Calculated properties

Task: estimate the MS-B86bl result for Pt₃Pd₃Ag₃CdIn₂ [Cmm2].
Answer: volume 16.5 Å³ per atom

Q: What does LDA give for Cu₂HgGeTe₂SSe [Cm] (uniaxial [001] strain of +2.4%)?
A: The volume is 23.9 Å³ per atom.

Task: estimate the r2SCAN+D3(BJ) result for As₃SbSe₂Te₄ [R3m].
Answer: volume 27.1 Å³ per atom

Task: estimate the HSE06 result for Rb₂Ra₂S₂O [Cm].
Answer: volume 38.9 Å³ per atom